Q: What does r2SCAN give for orthorhombic Ce2CN3Cl in Cmmm?
A: The average Bader charge of Ce is 1.96 e, the average Bader charge of C is 1.77 e, the average Bader charge of N is -1.63 e and the average Bader charge of Cl is -0.80 e.

Task: estimate the r²SCAN+rVV10 result for monoclinic RbCuIrBr6 (rubidium copper iridium bromide) in C2.
Answer: abs(m_spin) on Cu (SOC) 0.47 μB and net spin magnetic moment including spin–orbit interaction 0.96 μB per formula unit

Task: estimate the r2SCAN result for Ca2InSi in Amm2.
Answer: density of states at the Fermi level 0.24 per eV per atom

Q: What does r2SCAN give for cubic Sc-Fe compound ScFe5 in F-43m?
A: The PDOS(EF) of scandium 3d orbitals per eV per atom of Sc is 0.40 and the PDOS(EF) of iron 3d orbitals per eV per atom of Fe is 0.46.